Calculated properties

Co4HfGe3 (space group No. 139) | HSEsol (remark: doubtful: it relaxed to a cell whose proportions differ from the given one's by over 8%) | computed energy band gap: 0.0 eV
AlInZn4O7 (space group No. 194), -2.4% uniaxial strain along [1-100] | r2SCAN meta-GGA | lattice parameter along the a axis: 3.201 angstrom | lattice parameter c: 32.99 angstrom | density: 5.745 g/cc | average nearest-neighbor distance ⟨d_NN⟩: 1.951 angstrom | shortest Zn nearest-neighbour distance: 1.961 angstrom | longest center-to-vertex distance in the Zn coordination polyhedron: 1.983 angstrom; vs expt.: unstrained AlInZn4O7 ((1,4)-type, P63/mmc): a = 3.277, c = 32.72 Å